{"compound": "orthorhombic Bi₂O₂S (bismuth oxysulfide)", "space_group": "Pnnm, orthorhombic", "system": "carriers: holes", "method": "full matrix elements in PBEsol, on HSE06's bands", "hole mobility calculated with full matrix elements [cm²/(V s)]": 18}
{"compound": "ErMgHg2", "space_group": "Fm-3m", "method": "r2SCAN meta-GGA", "atomic volume [Å³ per atom]": 22.1}